Compound & Functional & Metal–substrate distance [Å] \\
\hline
TiN(001) on TeO2(101) (paratellurite structure) & r2SCAN+rVV10 & 1.88 \\
Ru(0001) on Nb2O5(111) (B-type pentoxide structure) & r2SCAN+rVV10 & 1.89 \\
Ga (010) on bixbyite-structured In$_{2}$O$_{3}$ (110) & r2SCAN+rVV10 & 1.70 \\
Rh (111) on LiTaO$_{3}$ (11$\bar{2}$0) & r2SCAN+rVV10 & 1.74 \\
Pd (001) on β-silicon nitride-structured Si$_{3}$N$_{4}$ (10$\bar{1}$0) & r2SCAN+rVV10 & 1.79 \\
Ni (111) on ScB$_{2}$ (10$\bar{1}$1) & r2SCAN+rVV10 & 1.69 \\
Cu (001) on CuAlO$_{2}$ (01$\bar{1}$2) & r2SCAN+rVV10 & 1.70 \\
Au (111) on Ti$_{2}$N (111) & r2SCAN+rVV10 & 2.31 \\
W (110) on TiO2-terminated SrTiO$_{3}$ (001) & r2SCAN+rVV10 & 2.11 \\
Ag (001) on KTaO$_{3}$ (110) & r2SCAN+rVV10 & 2.12 \\
TiN (001) on polar orthorhombic hafnia-structured HfO$_{2}$ (100) & r2SCAN+rVV10 & 1.84 \\
NiAl(110) on Cu2O(111) (cuprite structure) & r2SCAN+rVV10 & 1.62 \\
Ni (111) on RuO$_{2}$ (110) & r2SCAN+rVV10 & 1.28 \\
Ir (001) on β-silicon nitride-structured Si$_{3}$N$_{4}$ (10$\bar{1}$0) & r2SCAN+rVV10 & 1.95 \\
Ta(110) on MgF2(100) (rutile structure) & r2SCAN+rVV10 & 2.05 \\
Pd (111) on Ti-terminated TiB$_{2}$ (0001) & r2SCAN+rVV10 & 2.17 \\